Task: estimate the Boltzmann equation in r²SCAN result for Zn2InPN4 (Pmn21).
Answer: r2SCAN BTE coherent share of κ_lat at 300 K 0.53 %, ratio of κL in the most conductive direction to that in the least conductive at 300 K (Boltzmann transport, r²SCAN) 1.33, lowest directional κL at 300 K (r2SCAN, phonon BTE) 23.62 W/m-K, mean relative phonon linewidth at 300 K (BTE, r2SCAN) 0.91 % and isotropic average of the lattice thermal conductivity tensor at 300 K (Boltzmann transport, r2SCAN meta-GGA) 28.81 W/m-K

Task: estimate the r²SCAN+rVV10 result for CsAgSn3 (I4mm, no. 107).
Answer: volumetric mass density 6.60 g/cm³, energy relative to the most stable decomposition products 50 meV atom⁻¹, energy of cohesion 3.04 eV/atom and DOS at EF 0.44 per eV per atom

Q: What does AMSET without the carriers' screening of phonons (r²SCAN's bands fitted to HSE06's, with spin-orbit coupling) give for orthorhombic ZnSnN2 (Pna21, no. 33)?
A: The fraction of electron scattering due to polar phonons in the pure crystal at 900 K is 96 %, the ratio of the maximum n-type power factor along the best axis to the worst-axis power factor at the same carrier concentration (AMSET, 900 K) is 1.1, the AMSET power factor at 900 K and optimal electron doping along the most favourable axis is 6.5 μW/(cm K²), the σ (AMSET, ne = 10¹⁹ cm⁻³, T = 900 K) is 175 S/cm and the electron mobility at n = 10¹⁹ cm⁻³ and 900 K (AMSET) is 109 cm²/Vs.

Q: What does r²SCAN with independent particles and HSE06's gap, at 589 nm give for orthorhombic ZnGeN2?
A: The Δn at 589 nm (for hν < direct Eg) is 0.020 and the n at 589 nm (for ħω < direct Eg) is 2.30.

Task: estimate the r²SCAN+U result for alpha-Cu(IO3)2.
Answer: formation energy per atom -0.49 eV/atom
When Cu(IO3)2 (phase not stated) is measured, the formation enthalpy is -388 kJ/mol, or -0.447 eV/atom (298.15 K).

Q: What does r²SCAN's bands fitted to HSE06's (with spin-orbit coupling) give for BaZnS2 (Pnma, no. 62)?
A: The band gap used in the calculation (HSE06 with spin-orbit coupling) is 2.78 eV.

Task: estimate the HSE06 result for Hg4ZnSe5 (R3m, no. 160).
Answer: calculated minimum direct energy gap 0.11 eV

Task: estimate the r²SCAN result for LaNi2P2 (I4/mmm).
Answer: formation energy per atom -1.05 eV/atom